Task: estimate the r²SCAN molecular dynamics result for the recoil ejection of Si from the surface of Si(100)-(2×1), with one H on each dimer atom (kick along the outward normal to the Si atom, which has 4 Si-Si bonds to the surface and lies 2.61 Å below the highest atom, 1.18 nm² cell at 0 K) (remark: this method missed its lab check on differences between elements' cohesive energies; it passes close to another atom).
Answer: threshold recoil energy 12.0 eV and threshold recoil energy / frozen-atom removal energy 1.32